Calculated properties

H at an interstitial site near the interface between (11-20)-oriented 4H-SiC and its SiO2 overlayer, on the a-SiO2 side, 0.1 Å from interface 1, bonds: 1 C at charge +1, 2 Si at charge -1 / r²SCAN (remark: one site in one model; its depth differs with its charge; the same calculation in HSE06 missed its lab check) / E_t − E_v (0/-1), 4H-SiC 2.10 eV